Simulation summary

| compound | case | theory | remark | ΔEB(O 1s, initial state) with respect to the pristine-film O average [eV] | O 1s BE shift (initial state only, same atom, defective minus pristine) [eV] |
|---|---|---|---|---|---|
| amorphous InGaZnO4 of low density (4.75 g/cm³) | O atom (bonded to 1 In, 1 Ga and 2 Zn; 2.67 Å from the defect) at an O vacancy holding one H (charge +1; as H on metal; the missing O was bonded to 2 In, 1 Ga and 1 Zn; nearest metals Ga at 2.0 Å, In at 2.0 Å, In at 2.5 Å, Zn at 2.8 Å and Zn at 3.5 Å) | r2SCAN | not checked against measurements; a learned potential made the glass; without the cell's charged background, about 0.2 eV higher per unit of positive charge; with the core hole its sign may differ | 0.75 | 0.37 |